Simulation summary

ordered Hf0.5Zr0.5O2 (space group Pc, no. 7), Al-Ta pair (AlZr–TaHf), an ordered alloy
functional: r2SCAN meta-GGA
remark: some electrons of Al_Zr–Ta_Hf(-4) may be the host's own; some electrons of Al_Zr–Ta_Hf(-5) may be the host's own; Al_Zr–Ta_Hf(-5) may not be converged
transition level (4-/5-) above Ev: 4.70 eV

lisiguangite (BiCuPtS3), interstitial H (H(i))
functional: HSE06 hybrid DFT
transition level (1+/1-) above Ev: 1.12 eV
transition level (1+/1-) below Ec: 0.16 eV

beta-tungsten silicide, substitutional Ga on the Si site (GaSi)
functional: HSE06 hybrid DFT
acceptor level (0/1-) above Ev: 0.00 eV
acceptor level (0/1-) below Ec: 0.44 eV

rutile tin(IV) oxide, substitutional Zn on the Sn site (ZnSn)
functional: PBE0
remark: the host may rearrange around Zn_Sn(+2)
double donor level (2+/1+) above Ev: 0.40 eV

ordered CdTe0.25Se0.5S0.25 (space group I-42m, no. 121), vacant Cd site (VCd)
functional: DD-RSH-CAM
remark: further charges may be stable
triple donor level (3+/2+) above Ev: 0.05 eV
triple donor level (3+/2+) below Ec: 1.96 eV
transition level (2+/0) above Ev: 0.76 eV
transition level (2+/0) below Ec: 1.25 eV
transition level (0/2-) above Ev: 1.13 eV
transition level (0/2-) below Ec: 0.87 eV

SrCa5S6 (space group C2/m, no. 12), interstitial H (H(i))
functional: r²SCAN with HSE06 band edges
transition level (1+/1-) above Ev: 2.16 eV
transition level (1+/1-) below Ec: 1.26 eV

wurtzite aluminium nitride, Be-Li pair (BeAl–LiAl)
functional: r2SCAN meta-GGA
donor level (1+/0) above Ev: -0.06 eV
acceptor level (0/1-) above Ev: 0.52 eV
double acceptor level (1-/2-) above Ev: 1.15 eV
triple acceptor level (2-/3-) above Ev: 2.28 eV

cubic yttrium sesquioxide (space group Ia-3, no. 206), Ca-N pair (CaY–NO)
functional: HSE06 hybrid DFT
double acceptor level (1-/2-) above Ev: 3.05 eV
double acceptor level (1-/2-) below Ec: 2.61 eV

BaSb2B2O7 (space group R32, no. 155), substitutional Sn on the Sb site (SnSb)
functional: HSE06 hybrid DFT
donor level (1+/0) above Ev: 1.15 eV
donor level (1+/0) below Ec: 2.44 eV
acceptor level (0/1-) above Ev: 1.30 eV
acceptor level (0/1-) below Ec: 2.29 eV

alpha-aluminum(III) oxide (space group R-3c, no. 167), vacant Al site (VAl)
functional: r2SCAN meta-GGA
remark: v_Al can rearrange into a lower defect
acceptor level (0/1-) above Ev: 0.79 eV
double acceptor level (1-/2-) above Ev: 1.02 eV
triple acceptor level (2-/3-) above Ev: 1.31 eV

foordite tin niobate, substitutional Ni on the Nb site (NiNb)
functional: HSE06 hybrid DFT
remark: further charges may be stable
triple acceptor level (2-/3-) above Ev: 0.46 eV
triple acceptor level (2-/3-) below Ec: 2.04 eV

Th2S5 (space group Pbcn, no. 60), substitutional N on the S site (NS), site 8d at 0.1 0.4 0.15
functional: r²SCAN with HSE06 band edges
remark: further charges may be stable
transition level (3+/1+) above Ev: 0.10 eV
transition level (3+/1+) below Ec: 2.64 eV
donor level (1+/0) above Ev: 0.28 eV
donor level (1+/0) below Ec: 2.46 eV
acceptor level (0/1-) above Ev: 0.67 eV
acceptor level (0/1-) below Ec: 2.06 eV

PX-phase O₃PbTi, Ho incorporated on the Pb sublattice
functional: HSE06 hybrid DFT
remark: further charges may be stable; 4f levels left out
donor level (1+/0) above Ev: 3.40 eV
donor level (1+/0) below Ec: 0.11 eV

Ba3ZnPtO6 (space group R-3c), N on O's site
functional: DD-RSH-CAM
donor level (1+/0) above Ev: 1.50 eV
donor level (1+/0) below Ec: 4.04 eV
acceptor level (0/1-) above Ev: 2.82 eV
acceptor level (0/1-) below Ec: 2.71 eV

KSb (space group P21/c), N on Sb's site, site 4e at 0.32 0.6 0.29
functional: r²SCAN+rVV10 with HSE06 band edges
donor level (1+/0) above Ev: 0.20 eV
donor level (1+/0) below Ec: 1.03 eV
acceptor level (0/1-) above Ev: 1.16 eV
acceptor level (0/1-) below Ec: 0.07 eV

NaCdAs (space group Pnma, no. 62), Cd-on-Na antisite (CdNa)
functional: r²SCAN with HSE06 band edges
donor level (1+/0) above Ev: 0.23 eV
donor level (1+/0) below Ec: 0.00 eV